DFT results

Q: What does HSE06 ΔSCF on r2SCAN geometries give for Hg on Ga's site in zinc-blende GaP (space group F-43m) (charge -1, atom: Ga with 4 P at 2.32 to 2.37 Å, 3.9 Å from the defect) (remark: such values missed their lab check, which had only other elements; one k-point can split like atoms by about 0.3 eV)?
A: The core-level Ga 2p binding-energy shift (relative to the perfect crystal) is -0.35 eV.

Q: What does HSE06 give for Mg-site P in tetragonal MgZnSe$_{2}$ (space group P$\bar{4}$m2, No. 115) (atomically ordered alloy)?
A: The distance from the P atom to its nearest neighbour, Se (charge +3) is 2.24 Å, the displacement of the P atom from the lattice site (charge +3) is 0.02 Å, the distance from the P atom to its nearest neighbour, Se (charge +2) is 2.37 Å, the displacement of the P atom from the lattice site (charge +2) is 0.02 Å, the distance from the P atom to its nearest neighbour, Se (charge 0) is 2.38 Å and the displacement of the P atom from the lattice site (charge 0) is 1.12 Å.

Q: What does r2SCAN + one-dimensional multiphonon theory with HSE06 coupling give for Zn-site Sn in zinc selenide (M$_{tot}$ = 1 μ_B at q = +1, M$_{tot}$ = 0 μ_B at q = 0) (remark: other routes probably dominate; such values missed their lab check badly, and real capture can be far faster)?
A: The direct multiphonon capture cross-section at 300 K (electron capture at charge +1) is 3e-14 cm² and the direct multiphonon capture cross-section at 300 K (hole capture at charge 0) is 1.2e-22 cm².

Task: estimate the harmonic transition-state theory on r2SCAN+rVV10//rev-vdW-DF2 result for the dehydrogenation of Hacac* to acac* and H* over Ir(100) (Hacac: acetylacetone (enol), acac: acetylacetonate) (remark: the same calculation in rev-vdW-DF2 missed its lab check on barriers).
Answer: log10 of the forward rate constant in s⁻¹ (200 °C) 5.3, log10 of the forward rate constant in s⁻¹ (300 °C) 6.7, log10 of the forward rate constant in s⁻¹ (400 °C) 7.8, log10 of the backward rate constant in s⁻¹ (300 °C, per site at unit coverages) 3.6 and log10 of the reaction probability per collision from the gas (300 °C) 0.0